Simulation summary

Within r²SCAN, monoclinic BaVS3 in Cc, #9 (at a temperature of 300 K) is found to have a 3rd-order/2nd-order force ratio in percent for thermal displacements with classical statistics of 19, a 4ph percentage of the scattering rate of heat-carrying modes of 10 and a 100 × κC/(κP + κC) of 11.
Within HSE06 with spin–orbit coupling, holes in Zn2SnS4 in I-42m is found to have a 300 K Seebeck coefficient when doped to 1e+18 carriers per cubic centimeter of 594 μV/K, a 300 K Seebeck coefficient when doped to 1e+19 carriers per cubic centimeter of 399 μV/K, a 300 K Seebeck coefficient when doped to 1e+20 carriers per cubic centimeter of 218 μV/K and a 300 K Seebeck coefficient when doped to 1e+21 carriers per cubic centimeter of 83 μV/K.